Calculated properties

rhombohedral YbY2Th2 (space group R-3m) by DFT-r2SCAN → formation energy per atom 0.02 eV per atom
cubic LiAu2Zn (space group Fm-3m) by DFT-r2SCAN → volume per atom 15.1 Å³ per atom
IrBiAs (space group P21/c) by DFT-r2SCAN → ε_∞ 29.42, lowest optical phonon frequency at Γ 70 cm^-1, frequency of the highest phonon mode 283 cm^-1
monoclinic NaAlSi3O8 (space group C2) by DFT-r2SCAN → ε_s 5.6; vs experiment: NaAlSi3O8 (low albite, P-1): static permittivity 6.95 (298 K)
orthorhombic LiTaO3 (space group Pnna) by DFT-r2SCAN (remark: with a line 97% as strong at 228 cm⁻¹) → Raman shift of the strongest line from 120 to 400 cm⁻¹ 162 cm^-1
rhombohedral Rh3InSnTe2 (space group R-3m) by DFT-r2SCAN → mass per unit volume 9.20 g/cm³, ΔE vs. competing phases 171 meV per atom, atomisation energy per atom 4.11 eV per atom, N(E_F) 0.17 per eV per atom
tetragonal TaO2F (space group P4/mmm) by DFT-HSE06 → calculated lowest direct bandgap 4.08 eV; vs experiment: TaO2F (Pm-3m): optical gap 4.1 eV (powder, diffuse reflectance)
tetragonal BaTmCuFeO5 (space group P4mm) by DFT-r2SCAN → volume per atom 12.6 Å³ per atom